the gas-phase reaction Ag(EtCp) → Ag + EtCp by a collision-limit estimate on ωB97M-V//PBE0-D3(BJ) (remark: not checked against measurements) => maximum possible log10 k∞ at 200 °C, k∞ in s⁻¹ 0.8, maximum possible log10 k∞ at 300 °C, k∞ in s⁻¹ 3.6, maximum possible log10 k∞ at 400 °C, k∞ in s⁻¹ 5.5
gas-phase reaction AsH2(SiH3) → AsH2 + SiH3 by a collision-limit estimate on ωB97M-V//PBE0-D3(BJ) (remark: not checked against measurements) => maximum possible log10 k∞ at 200 °C, k∞ in s⁻¹ -12.3, maximum possible log10 k∞ at 300 °C, k∞ in s⁻¹ -7.1, maximum possible log10 k∞ at 400 °C, k∞ in s⁻¹ -3.5
the gas-phase reaction [WO2Cl2]2 → 2 WO2Cl2 by a collision-limit estimate on ωB97M(2)//PBE0-D3(BJ) (remark: not checked against measurements; at the collision or kT/h limit) => maximum possible log10 k∞ at 200 °C, k∞ in s⁻¹ 13.0
gas-phase reaction AlCl2(OSiMe3) → AlCl2 + OSiMe3 by a collision-limit estimate on ωB97M(2)//PBE0-D3(BJ) (remark: not checked against measurements) => maximum possible log10 k∞ at 200 °C, k∞ in s⁻¹ -42.1, maximum possible log10 k∞ at 300 °C, k∞ in s⁻¹ -31.3, maximum possible log10 k∞ at 400 °C, k∞ in s⁻¹ -23.8
gas-phase reaction WF5(OSiMe3) → WF5 + OSiMe3 by a collision-limit estimate on ωB97M-V//PBE0-D3(BJ) (remark: not checked against measurements; unsure, as CCSD(T) disagrees) => maximum possible log10 k∞ at 200 °C, k∞ in s⁻¹ -28.4, maximum possible log10 k∞ at 300 °C, k∞ in s⁻¹ -20.0, maximum possible log10 k∞ at 400 °C, k∞ in s⁻¹ -14.1
gas-phase reaction Pt(PF3)4 → Pt(PF3)3 + PF3 by a collision-limit estimate on PBE0-D3(BJ) (remark: not checked against measurements) => maximum possible log10 k∞ at 200 °C, k∞ in s⁻¹ 7.6, maximum possible log10 k∞ at 300 °C, k∞ in s⁻¹ 10.0, maximum possible log10 k∞ at 400 °C, k∞ in s⁻¹ 11.6
gas-phase reaction RuCl4 → RuCl3 + Cl by a collision-limit estimate on ωB97M(2)//PBE0-D3(BJ) (remark: not checked against measurements; a ground state's spin is unsure) => maximum possible log10 k∞ at 200 °C, k∞ in s⁻¹ -10.3, maximum possible log10 k∞ at 300 °C, k∞ in s⁻¹ -5.3, maximum possible log10 k∞ at 400 °C, k∞ in s⁻¹ -1.8
gas-phase reaction Mo(CO)5(NMe3) → Mo(CO)4(NMe3) + CO by a collision-limit estimate on ωB97M(2)//PBE0-D3(BJ) (remark: not checked against measurements) => maximum possible log10 k∞ at 200 °C, k∞ in s⁻¹ 1.4, maximum possible log10 k∞ at 300 °C, k∞ in s⁻¹ 4.3, maximum possible log10 k∞ at 400 °C, k∞ in s⁻¹ 6.2